First-principles data

otherwise H-covered Si(001)-2×1, band of the antisymmetric Ge-H stretch of GeH2 bonded to Ge and Si (one mode per cell) at the reacting site after the step Ge2H6(g) → Ge2H5* + H* (at the two atoms of one dimer (bare Si and bare Si)), 2.4 nm² cell by GGA-PBEsol (remark: not checked against measurements; the product may have lower forms; rough, from few k-points) -> IIR per cell (in-plane, x + y) 130 km/mol
α-cristobalite SiO2(101) slab bearing 4.9 single silanols (≡Si-OH) per square nanometer of surface, band of the bend of OH bonded to Si (mixed with the Si-O stretch of OH bonded to Si; motion of the slab's own bonds; the higher in wavenumber of 2 such; 2 modes per cell) at the reacting site before the step O-SiMe3* + Sn(NMe2)4 → O-Sn(NMe2)3* + SiMe3(NMe2) (earlier: SiMe3(NMe2) binds at O-H and loses NMe2 as HNMe2), 1.6 nm² cell by rev-vdW-DF2 (remark: not checked against measurements) -> IR intensity per cell from the dynamic dipole normal to the surface 10 km/mol